Simulation summary

La₂Ag₃Au₃Al₄ (Amm2) / GGA-PBE / calculated energy gap 0.00 eV
YSc₆InN₈ (C2/m), uniaxial strain ∥ [001]: +2.4% / SCAN / calculated energy gap 0.77 eV
ScCu₂GaO₄ (P312) / GGA-PBE / calculated energy gap 1.56 eV
Ti₃GeO₈ (Pm) / HSE / calculated energy gap 4.59 eV
TiRuWN₃ (Pm), lattice parameters set to TiTaWN₃ values / DFT-LDA / calculated energy gap 0.00 eV
ScGaN₂ (R3̄m) / GW (G0W0@PBE) / calculated energy gap 2.58 eV
AlB₇As₈ (Pmm2) / HSE03 / calculated energy gap 0.83 eV
Y₃AlN₄ (R3̄m), lattice parameters set to Y₃ScN₄ values / GGA-PBEsol / calculated energy gap 0.47 eV